Calculated properties

Ba2Zr3F16 [P-1, triclinic] / PBE0 / calculated bandgap energy: 9.10 eV
(PBr3)(P4O9) [R3m] / r2SCAN+D4 / calculated bandgap energy: 4.04 eV
KCu2TaS4 [Ama2] / HSE06 / calculated bandgap energy: 3.00 eV
CsRaBi [P4/nmm] / r2SCAN+rVV10 / calculated bandgap energy: 0.63 eV
GeTaS3 [P21/m, monoclinic] / HSE06 / calculated bandgap energy: 0.00 eV
NaCuMnTe2 [P-6m2, hexagonal] / HSE06 / calculated bandgap energy: 1.51 eV
TlAuBr4 [C2/m, monoclinic] / HSE06 / calculated bandgap energy: 1.05 eV
GdSi [Pnma, orthorhombic] / PBE / calculated bandgap energy: 0.00 eV